DFT results

At the HSE06 level, AsHf2Mg2Pt4Sb3 (C2) (remark: doubtful: it includes the strain energy of another functional's geometry) shows a MgHfPt2Sb2–MgHfPt2As2 mixing energy (I-42d endmembers as reference) of 12.11 meV per atom.

According to rev-vdW-DF2, the (11-20) surface plane of Al3As2InP2 (R3m) (10.0 Å film) has an ionization energy of 5.42 eV.